## Sr2Ca2Mn3O9 in Imm2, double counting: following, kelvin: 600
PBEsol+DMFT at 600 K results
magnetic ions' share of the states at the poorer edge of the gap by DMFT, taken as 0 if there is no gap or a wide band sets it: 47 %

## cubic perovskite SrMnO3, double counting: following, kelvin: 600
PBEsol+DMFT at 600 K with no U on the anions results
magnetic ions' share of the states at the poorer edge of the gap by DMFT, taken as 0 if there is no gap or a wide band sets it: 50 %

## AlCrO3 in R3c, #161, double counting: following, kelvin: 600
PBEsol+DMFT at 600 K results
magnetic ions' share of the states at the poorer edge of the gap by DMFT, taken as 0 if there is no gap or a wide band sets it: 82 %
mean lasting moment of the Cr atoms by DMFT: 2.9 μB

## BaTi2As2O in P4/mmm, #123
PBEsol+DMFT at 600 K with a fixed double counting results
magnetic ions' share of the states at the poorer edge of the gap by DMFT, taken as 0 if there is no gap or a wide band sets it: 0.0 %

## LaNiO3 in Pnma, #62, j: 0.3, double counting: following, kelvin: 600
PBEsol+DMFT at 600 K with J = 0.3 eV results
magnetic ions' share of the states at the poorer edge of the gap by DMFT, taken as 0 if there is no gap or a wide band sets it: 0.0 %

## BeCoCl4 in I-4, #82, u: 6.8, double counting: following, kelvin: 600
PBEsol+DMFT at 600 K with U = 6.8 eV results
magnetic ions' share of the states at the poorer edge of the gap by DMFT, taken as 0 if there is no gap or a wide band sets it: 85 %

## NaTi2Se3 in P-3m1, #164, j: 0.28, double counting: fixed, kelvin: 600
PBEsol+DMFT at 600 K with J = 0.28 eV and a fixed double counting results
magnetic ions' share of the states at the poorer edge of the gap by DMFT, taken as 0 if there is no gap or a wide band sets it: 0.0 %

## CoS2 in Pa-3, #205, j: 0.4, double counting: fixed, kelvin: 600
PBEsol+DMFT at 600 K with J = 0.4 eV and a fixed double counting results
magnetic ions' share of the states at the poorer edge of the gap by DMFT, taken as 0 if there is no gap or a wide band sets it: 0.0 %

## Pb2MnNbO6 in P1, #1, double counting: following, kelvin: 600
PBEsol+DMFT at 600 K results
magnetic ions' share of the states at the poorer edge of the gap by DMFT, taken as 0 if there is no gap or a wide band sets it: 56 %

## MnB2O4 in I-4, double counting: following, kelvin: 600
PBEsol+DMFT at 600 K results
magnetic ions' share of the states at the poorer edge of the gap by DMFT, taken as 0 if there is no gap or a wide band sets it: 62 %
mean lasting moment of the Mn atoms by DMFT: 4.9 μB

## YNi4P2 in P42/mnm, #136
PBEsol+DMFT at 600 K with a fixed double counting results
magnetic ions' share of the states at the poorer edge of the gap by DMFT, taken as 0 if there is no gap or a wide band sets it: 0.0 %

## PrNiTeO6 in C2, #5, u: 7.0, j: 0.7, double counting: following, kelvin: 1200
PBEsol+DMFT at 1200 K with U = 7 eV and J = 0.7 eV results
remark: 4f levels left out
magnetic ions' share of the states at the poorer edge of the gap by DMFT, taken as 0 if there is no gap or a wide band sets it: 1 %